A Zn atom (bonded to 3 O; to 4 O without the defect; 2.60 Å from the defect) at an O vacancy holding one H (charge +1; as H on metal; the missing O was bonded to 2 Ga and 2 Zn; nearest metals Ga at 1.8 Å, Ga at 1.9 Å, Zn at 2.6 Å, Zn at 3.3 Å and Zn at 3.6 Å) in low-density amorphous structure of InGaZnO4 at 5.24 grams per cubic centimetre was studied in HSE06 on r²SCAN geometries (remark: such values missed their lab check; a learned potential made the glass), where its quadrupole coupling C_Q of ⁶⁷Zn equals 56.0 MHz.